Computed values

Ga2O3 (I23), no spin; r2SCAN; mass per unit volume 5.23 g/cm^3; cohesive energy (E_coh) 4.72 eV per atom; vs observed: Ga2O3 (α, corundum, R-3c): density 6.4666 g/cm³; Ga2O3 (β, monoclinic, C2/m): cohesive energy 4.9031 eV per atom (0 K)
orthorhombic GaLiCs₂I₆ (#44); r2SCAN+rVV10; mass per unit volume 4.23 g/cm^3; cohesive energy (E_coh) 2.68 eV per atom